Simulation summary

Compound, Symmetry, Theory, Remark, Result
MgHg3O4, Pm, SevenNet-l3i5 (machine-learned potential), -, G_VRH 16.26 GPa; E_VRH 46.00 GPa
Ti4Cr2AlSn4, Immm, PBE, -, atomic volume 19 Å³ per atom
Ti₃Cu₂Al, Pmmn, EAM (force field), doubtful: it relaxed to a cell whose proportions differ from the given one's by over 8%, atomic volume 16 Å³ per atom
TiWCN, R3m, TPSS, doubtful: it includes the strain energy of another functional's geometry, formation energy -0.7 eV per atom